First-principles data

Task: estimate the optB86b-vdW on r2SCAN geometries result for Ca diffusion via vacancies in RhAl (Pm-3m) (substitutional on the Rh site, paired with V_Rh) (remark: the same calculation in r2SCAN missed its lab check; may not be converged with the cell's size; an upper bound).
Answer: activation energy of diffusion at a fixed vacancy concentration 3.16 eV